Computed values

the (115) Th₄Pd₁₅Zn surface (space group #123) was studied in PET-MAD, on structures that it relaxed and DFT didn't (remark: on (115), with the saddle 0.21 eV below the gas), where its energy barrier for dissociating gaseous H₂ on the surface from a machine learning force field (MLFF), with structures optimised by the same model equals 0.00 eV.

Within PET-MAD, on structures that it relaxed and DFT didn't, the (001) NaHf₄N₅ surface (space group #87) (remark: on (001), next to Hf and N) is found to have an energy barrier for dissociating gaseous H₂ on the surface from a machine learning force field (MLFF), with structures optimised by the same model of 0.52 eV, a H₂ dissociation TS energy from a machine-learning potential on structures it optimized of 0.52 eV and a dissociative adsorption energy of H₂ with fragments on neighboring sites, relaxed and evaluated with a machine-learned potential of 0.08 eV.

The (131) surface of Zr5TiN6 (space group C2/m) was studied in PET-MAD, on structures that it relaxed and DFT didn't (remark: on (131), next to N and Zr), where its energy barrier for dissociating gaseous H₂ on the surface from a machine learning force field (MLFF), with structures optimised by the same model equals 0.73 eV, its H₂ dissociation TS energy from a machine-learning potential on structures it optimized equals 0.73 eV and its dissociative adsorption energy of H₂ with fragments on neighboring sites, relaxed and evaluated with a machine-learned potential equals 0.58 eV.

Within PET-MAD, on structures that it relaxed and DFT didn't, the (01-12) surface of Ni2O3 (space group R-3c) (remark: on (01−12), next to Ni and O) is found to have an energy barrier for dissociating gaseous H₂ on the surface from a machine learning force field (MLFF), with structures optimised by the same model of 0.60 eV, a H₂ dissociation TS energy from a machine-learning potential on structures it optimized of 0.60 eV and a dissociative adsorption energy of H₂ with fragments on neighboring sites, relaxed and evaluated with a machine-learned potential of -0.53 eV.

Within PET-MAD, on structures that it relaxed and DFT didn't, the (001) Tl₃Mo₁₅Se₁₉ surface (space group #11) (remark: on (001), next to Mo and Se) is found to have an energy barrier for dissociating gaseous H₂ on the surface from a machine learning force field (MLFF), with structures optimised by the same model of 0.25 eV, an activation energy for H₂* dissociation (ML potential energies and geometries) of 0.46 eV, a H₂ dissociation TS energy from a machine-learning potential on structures it optimized of 0.25 eV and a dissociative adsorption energy of H₂ with fragments on neighboring sites, relaxed and evaluated with a machine-learned potential of 0.25 eV.

Within PET-MAD, on structures that it relaxed and DFT didn't, the (001) surface of LaCoGeN (space group P4/nmm) (remark: on the La side of (001), next to La and N) is found to have an energy barrier for dissociating gaseous H₂ on the surface from a machine learning force field (MLFF), with structures optimised by the same model of 0.194 eV, a H₂ dissociation TS energy from a machine-learning potential on structures it optimized of 0.19 eV and a dissociative adsorption energy of H₂ with fragments on neighboring sites, relaxed and evaluated with a machine-learned potential of -0.77 eV.

Within PET-MAD, on structures that it relaxed and DFT didn't, the (110) Pd₃Te₂ surface (space group #63) (remark: on (110), next to Pd) is found to have an energy barrier for dissociating gaseous H₂ on the surface from a machine learning force field (MLFF), with structures optimised by the same model of 0.38 eV, a H₂ dissociation TS energy from a machine-learning potential on structures it optimized of 0.38 eV and a dissociative adsorption energy of H₂ with fragments on neighboring sites, relaxed and evaluated with a machine-learned potential of -0.01 eV.

Within PET-MAD, on structures that it relaxed and DFT didn't, the (110) surface of CsCl-type IrGa (space group Pm-3m) (remark: on (110)) is found to have an energy barrier for dissociating gaseous H₂ on the surface from a machine learning force field (MLFF), with structures optimised by the same model of 0.00 eV.

the (111) ScNi₄Zn surface (space group #216) was studied in PET-MAD, on structures that it relaxed and DFT didn't (remark: on the Zn side of (111), with the saddle 0.71 eV below the gas), where its energy barrier for dissociating gaseous H₂ on the surface from a machine learning force field (MLFF), with structures optimised by the same model equals 0.00 eV.

Within PET-MAD, on structures that it relaxed and DFT didn't, the (100) surface of TiSe2 (space group Fd-3m) (remark: on (100), nearest to Se) is found to have an energy barrier for dissociating gaseous H₂ on the surface from a machine learning force field (MLFF), with structures optimised by the same model of 0.49 eV and a dissociative adsorption energy of H₂ with fragments on neighboring sites, relaxed and evaluated with a machine-learned potential of 0.03 eV.

the (110) WRu₃Si₂ surface (space group #123) was studied in PET-MAD, on structures that it relaxed and DFT didn't (remark: on (110), with the saddle 0.32 eV below the gas), where its energy barrier for dissociating gaseous H₂ on the surface from a machine learning force field (MLFF), with structures optimised by the same model equals 0.00 eV.

Within PET-MAD, on structures that it relaxed and DFT didn't, the (201) α-CoV₂O₆ surface (remark: on (201), next to Co and O) is found to have an energy barrier for dissociating gaseous H₂ on the surface from a machine learning force field (MLFF), with structures optimised by the same model of 0.535 eV, a H₂ dissociation TS energy from a machine-learning potential on structures it optimized of 0.53 eV and a dissociative adsorption energy of H₂ with fragments on neighboring sites, relaxed and evaluated with a machine-learned potential of 0.14 eV.

the (110) CsCl-type RuSi surface (space group #221) was studied in PET-MAD, on structures that it relaxed and DFT didn't (remark: on (110), with the saddle 0.37 eV below the gas), where its energy barrier for dissociating gaseous H₂ on the surface from a machine learning force field (MLFF), with structures optimised by the same model equals 0.00 eV.

the (311̄) Hf₂Ti₂N₃ surface (space group #12) was studied in PET-MAD, on structures that it relaxed and DFT didn't (remark: on (31−1), with the saddle 0.08 eV below the gas), where its energy barrier for dissociating gaseous H₂ on the surface from a machine learning force field (MLFF), with structures optimised by the same model equals 0.00 eV.

Within PET-MAD, on structures that it relaxed and DFT didn't, the (001) NdIr₂Al₂ surface (space group #129) (remark: on the first side of (001)) is found to have an energy barrier for dissociating gaseous H₂ on the surface from a machine learning force field (MLFF), with structures optimised by the same model of 0.00 eV.

Within PET-MAD, on structures that it relaxed and DFT didn't, the (111) YCu₂O₄ surface (space group #15) (remark: on (111), with the saddle 0.09 eV below the gas) is found to have an energy barrier for dissociating gaseous H₂ on the surface from a machine learning force field (MLFF), with structures optimised by the same model of 0.00 eV.